Within r2SCAN+rVV10, trigonal BiPt2Se3 in P-3m1 is found to have a d_NN(Pt–Se) of 2.50 Å and a d_NN(Bi–Pt) of 2.82 Å.
ZrMo2O8 in P-3m1 was studied in r2SCAN+rVV10, where its d_NN(Mo–O) equals 1.70 Å and its d_NN(Zr–O) equals 2.08 Å.
EuNi2Ge2 in I4/mmm was studied in r²SCAN, where its d_NN(Ni–Ge) equals 2.35 Å and its d_NN(Eu–Ge) equals 3.20 Å.
monoclinic ordered ZnSnAs1.5P0.5 in C2 was studied in r2SCAN+rVV10, where its d_NN(Zn–P) equals 2.36 Å, its d_NN(Zn–As) equals 2.45 Å and its d_NN(Sn–P) equals 2.54 Å.
monoclinic Gd2RuO6 in C2/c was studied in r²SCAN, where its d_NN(Ru–O) equals 1.78 Å and its d_NN(Gd–O) equals 2.23 Å.
Within r2SCAN+rVV10, tetragonal AgCuCdSiTe4 in I-4 is found to have a d_NN(Si–Te) of 2.54 Å, a d_NN(Cu–Te) of 2.55 Å, a d_NN(Ag–Te) of 2.75 Å and a d_NN(Cd–Te) of 2.85 Å.
YbRh in Pm-3m was studied in r²SCAN, where its d_NN(Yb–Rh) equals 2.91 Å.
Within r2SCAN+rVV10, PdTi2S6 in P-1 is found to have a closest S–S contact distance of 2.10 Å, a d_NN(Pd–S) of 2.32 Å and a d_NN(Ti–S) of 2.40 Å.
trigonal Mg2MnBr6 in P-31m was studied in r2SCAN+U+rVV10, where its d_NN(Mg–Br) equals 2.67 Å and its d_NN(Mn–Br) equals 2.69 Å.
Within r2SCAN+U, monoclinic NiC2O4 in P2_1/c is found to have a d_NN(C–O) of 1.25 Å and a d_NN(Ni–O) of 1.98 Å.
Within r²SCAN, monoclinic CuNb13O33 in C2/m is found to have a d_NN(Nb–O) of 1.76 Å and a d_NN(Cu–O) of 1.80 Å.
Nb2SnC MAX phase in P6_3/mmc was studied in r²SCAN, where its d_NN(Nb–C) equals 2.20 Å and its d_NN(Nb–Sn) equals 2.98 Å.
Within r²SCAN, Sc2ZrN2 in Immm is found to have a d_NN(Sc–N) of 2.20 Å and a d_NN(Zr–N) of 2.29 Å.
tetragonal BaPtAl in P4/nmm was studied in r2SCAN+rVV10, where its d_NN(Pt–Al) equals 2.53 Å and its d_NN(Ba–Pt) equals 3.36 Å.
Within r²SCAN, orthorhombic CoPt5 in Cmmm is found to have a d_NN(Co–Pt) of 2.70 Å and a closest Pt–Pt contact distance of 2.71 Å.
BaSrPd in P3m1 was studied in r2SCAN+rVV10, where its d_NN(Sr–Pd) equals 3.05 Å and its d_NN(Ba–Pd) equals 3.11 Å.
tetragonal Sr3SiO5 in P4/ncc was studied in r²SCAN, where its d_NN(Si–O) equals 1.63 Å and its d_NN(Sr–O) equals 2.47 Å.
monoclinic PaTiCl6 in C2/m was studied in r2SCAN+U+rVV10, where its d_NN(Ti–Cl) equals 2.54 Å and its d_NN(Pa–Cl) equals 2.65 Å.
cubic Mg3Ni20P6 in Fm-3m was studied in r²SCAN, where its d_NN(Ni–P) equals 2.16 Å and its d_NN(Mg–Ni) equals 2.56 Å.
YOF in Pnma was studied in r²SCAN, where its d_NN(Y–O) equals 2.27 Å and its d_NN(Y–F) equals 2.37 Å.
Within r²SCAN, TaPd2 in Immm is found to have a d_NN(Ta–Pd) of 2.77 Å.
monoclinic La2CuS4 in P2_1/c was studied in r²SCAN, where its closest S–S contact distance equals 2.11 Å, its d_NN(Cu–S) equals 2.22 Å and its d_NN(La–S) equals 2.87 Å.
olivine-type Mg2SiS4 was studied in r²SCAN, where its d_NN(Si–S) equals 2.11 Å and its d_NN(Mg–S) equals 2.56 Å.
SrSn2P2 in P-3m1 was studied in r2SCAN+rVV10, where its d_NN(Sn–P) equals 2.70 Å and its d_NN(Sr–P) equals 3.05 Å.